orthorhombic Pb2SnS3 (Amm2), under uniaxial strain of -1% in the [001] direction; HSE; calculated smallest direct gap: 1.224 eV
K2Li4SbAs (Pmm2), +0.75% biaxial strain in the (001) plane; DD-r2SCANH; calculated smallest direct gap: 1.788 eV; median of the optical transition energies: 4.642 eV
tetragonal LaAgTiO4 (P4/nmm), at 12 gigapascals; HSE; calculated smallest direct gap: 4.153 eV
cubic Ti4Co3IrSb4 (P-43m); GGA-PBEsol; calculated smallest direct gap: 0.838 eV